First-principles data

| Formula | System | Theory | Remark | ΔE_B(In 1s, initial state) with respect to the pristine-film In average [eV] | Defect-induced initial-state shift in the In 1s binding energy of the same atom [eV] |
|---|---|---|---|---|---|
| amorphous InGaZnO_x (In/Ga/Zn molar ratio 3/2/1) | In atom (bonded to 5 O and 1 H; to 5 O without the defect; 2.01 Å from the defect) at an O vacancy holding one H (charge +1; as H on metal; the missing O was bonded to 2 In, 1 Ga and 1 Zn; nearest metals In at 2.0 Å, In at 2.1 Å, Ga at 2.7 Å, Zn at 2.9 Å and Zn at 3.0 Å) | r²SCAN | not checked against measurements; a learned potential made the glass; without the cell's charged background, about 0.2 eV higher per unit of positive charge; with the core hole its sign may differ | 0.19 | 0.03 |
| amorphous In-Ga oxide (In:Ga = 3:1) | In atom (bonded to 5 O and 1 H; to 5 O without the defect; 1.94 Å from the defect) at interstitial H (charge -1; as H on metal; nearest metals In at 1.8 Å, In at 1.9 Å, Ga at 2.8 Å, In at 3.1 Å and In at 3.4 Å) | r²SCAN | not checked against measurements; a learned potential made the glass; usually not the lowest form at this charge; without the cell's charged background, about 0.2 eV higher per unit of positive charge; with the core hole its sign may differ | -0.43 | -0.44 |
| amorphous InGaZnO_x (In/Ga/Zn molar ratio 5/1/3) | In atom (bonded to 6 O; 2.07 Å from the defect) at an O vacancy (charge +2; the missing O was bonded to 2 In and 2 Zn; nearest metals In at 2.1 Å, Zn at 2.4 Å, In at 2.6 Å, Zn at 2.8 Å and Zn at 2.8 Å) | r²SCAN | not checked against measurements; a learned potential made the glass; includes a lasting rearrangement of the glass; without the cell's charged background, about 0.2 eV higher per unit of positive charge; with the core hole its sign may differ | 0.32 | 0.36 |
| amorphous ternary oxide containing indium and gallium in a mole ratio of 1 to 1 | In atom (bonded to 5 O; to 6 O without the defect; 2.31 Å from the defect) at an O vacancy holding one H (charge +1; as H on metal; the missing O was bonded to 1 In and 2 Ga; nearest metals Ga at 1.9 Å, In at 2.3 Å, Ga at 2.8 Å, In at 3.5 Å and In at 3.6 Å) | r²SCAN | not checked against measurements; a learned potential made the glass; without the cell's charged background, about 0.2 eV higher per unit of positive charge; with the core hole its sign may differ | 0.07 | 0.03 |